crystal, system, functional, remark, result
α-gallium nitride, "indium-lithium pair (In_Ga–Li_Ga), charge -2, Cs symmetry, local vibrational mode: the 2nd highest of 9, mostly of atoms other than the defect's Li", r2SCAN, may lie within the host's longitudinal optical band, kinetic energy distribution (KED) fraction for the more strongly contributing of 2 N atoms located 2.03 Å from the defect Li 0.30; KE(N)/KE(mode) for N at 2.03 Å from defect Li (lower ratio of 2 such atoms) 0.27; fractional contribution to the kinetic energy of the mode from one nitrogen atom located 2.02 Å from the defect lithium 0.10
ZB indium phosphide, "cadmium-nitrogen pair (Cd_In–N_P), charge -1, C3v symmetry, local vibrational mode: the 2nd highest of 2", r2SCAN, -, proportion of the vibrational mode's kinetic energy localised on the nitrogen of the defect 0.89; angle of the mode eigenvector to a ⟨111⟩ axis at the defect's nitrogen atom 0 deg